Computed values

gas-phase reaction AlMe2(OiPr) + HF → AlMe2F + iPrOH; r²SCAN-D4//PBE0-D3(BJ) (remark: not checked against measurements); ΔH_rxn at 298 K: -52.2 kJ/mol
hexagonal La2O3 (P-3m1, trigonal), V_O–V_O, charge +1, spin 1/2, on the O site with 6 La at a mean 2.73 Å and the O site with 4 La at a mean 2.39 Å, about Cs symmetry, nucleus: La with 6 O at 2.35 to 2.62 Å, 4.02 Å from the atom with the most spin; DD-PBE0 on HSE06 geometries; spin-up minus spin-down electron count in the atom's Voronoi cell: 0.135 electrons
amorphous multicomponent oxide with In, Ga and Zn cations in a mole ratio of 5:1:6, In atom (bonded to 5 O; to 6 O without the defect; 3.32 Å from the defect) at interstitial H (charge -1; as H on metal; nearest metals In at 1.8 Å, Zn at 2.2 Å, Zn at 2.5 Å, Zn at 3.2 Å and In at 3.3 Å); r2SCAN meta-GGA (remark: not checked against measurements; a learned potential made the glass; usually not the lowest form at this charge; without the cell's charged background, about 0.2 eV higher per unit of positive charge; with the core hole its sign may differ); In 1s XPS binding energy shift (initial-state approximation) referenced to the mean of all In sites in the defect-free film: 0.24 eV; initial-state ΔBE(In 1s) vs. the same atom without the defect: 0.15 eV
clean (110)-oriented RuAl surface, surface Ru atom (bonded to 6 Al and 4 Ru, and to C of the adsorbate; 0.1 Å above the adsorbate-free surface's top heavy atom; one of 2 alike) beside reacted HfCp(NMe2)3 (split into C11H22HfN3 (on Al and Ru) and H (on Ru)), coverage 1.00 per nm²; r²SCAN ΔSCF on r²SCAN+rVV10 geometries (remark: its lab check passed, but had no case like this; its calibration, in a metal, may not carry over; other products may be lower); Ru 3d5/2 binding energy (referenced to the Fermi level, calibrated to one measured line): 278.59 eV